DFT-r2SCAN run on Zr2PdPtSn2 (space group P-4m2) finished: total magnetic moment per atom = 0.00 μB per atom
DFT-r2SCAN run on Rb2PbO3 (space group Cmc21) finished: total magnetic moment per atom = 0.00 μB per atom
r2SCAN+rVV10 run on MgP4 (space group P41212) finished: total magnetic moment per atom = 0.00 μB per atom
r2SCAN+rVV10 run on MgAl2S4 (space group R-3m) finished: total magnetic moment per atom = 0.00 μB per atom
r2SCAN+U run on NbVO5 (space group C2) finished: total magnetic moment per atom = 0.00 μB per atom
r2SCAN+rVV10 run on alpha-Hg2MoO4 (space group C2/c) finished: total magnetic moment per atom = 0.00 μB per atom
DFT-r2SCAN run on B82-Zr2Al (space group P63/mmc) finished: total magnetic moment per atom = 0.00 μB per atom
DFT-r2SCAN run on chalcopyrite LiInS2 (space group I-42d) finished: total magnetic moment per atom = 0.00 μB per atom
DFT-HSE06 run on Cs2Mo3O10 (space group C2/c) finished: total magnetic moment per atom = 0.00 μB per atom
r2SCAN+rVV10 run on ThSnN (space group P4/nmm) finished: total magnetic moment per atom = 0.00 μB per atom
DFT-PBEsol run on AcPdGe3 (space group I4mm) finished: total magnetic moment per atom = 0.00 μB per atom
DFT-r2SCAN run on Dy3BiO3 (space group P-1) (remark: 4f moments left out) finished: total magnetic moment per atom = 0.00 μB per atom
r2SCAN+rVV10 run on As2TeS2 (space group P21/c) finished: total magnetic moment per atom = 0.00 μB per atom
DFT-r2SCAN run on NaCaBi (space group F-43m) finished: total magnetic moment per atom = 0.00 μB per atom
DFT-r2SCAN run on TaNb2VIr4Ge4 (space group Pmm2) finished: total magnetic moment per atom = 0.00 μB per atom
r2SCAN+D4 run on B2OS2 (space group P-3m1) finished: total magnetic moment per atom = 0.00 μB per atom
DFT-r2SCAN run on Zr2MoTc3 (space group P63/mmc) finished: total magnetic moment per atom = 0.00 μB per atom
DFT-r2SCAN run on PbTa2O6 (space group R-3m) finished: total magnetic moment per atom = 0.00 μB per atom
r2SCAN+U run on KCoMn2O6 (space group Cmcm) (remark: the magnetic order is undecided) finished: total magnetic moment per atom = 0.60 μB per atom
optB86b-vdW run on LaAuPbO (space group P4/nmm) finished: total magnetic moment per atom = 0.00 μB per atom
DFT-r2SCAN run on Ta5CN4 (space group Amm2) finished: total magnetic moment per atom = 0.00 μB per atom
DFT-r2SCAN run on MgAlSiP3 (space group Cc) finished: total magnetic moment per atom = 0.00 μB per atom
DFT-r2SCAN run on YAu2Si2 (space group P4/nmm) finished: total magnetic moment per atom = 0.00 μB per atom
DFT-r2SCAN run on Tl2ZrTa2WO11 (space group P-1) finished: total magnetic moment per atom = 0.00 μB per atom
r2SCANh run on In14O15 (space group Cm) finished: total magnetic moment per atom = 0.00 μB per atom
DFT-PBEsol run on K6Ca4Mn10Sn3Sb7 (space group P4mm) finished: total magnetic moment per atom = 0.00 μB per atom
r2SCAN+U run on orthorhombic perovskite CaVO3 finished: total magnetic moment per atom = 0.00 μB per atom
DFT-r2SCAN run on BaPbHf2(BO3)4 (space group R-3) finished: total magnetic moment per atom = 0.00 μB per atom
r2SCAN+rVV10 run on Ga3Mo4Se11 (space group P321) finished: total magnetic moment per atom = 0.00 μB per atom
r2SCAN+rVV10 run on MoO3 (space group R3m) finished: total magnetic moment per atom = 0.00 μB per atom
DFT-r2SCAN run on Li3MgNiO2F3 (space group P4/nmm) finished: total magnetic moment per atom = 0.00 μB per atom
DFT-r2SCAN run on Cs6CdTl6Pb6 (space group R-3) finished: total magnetic moment per atom = 0.00 μB per atom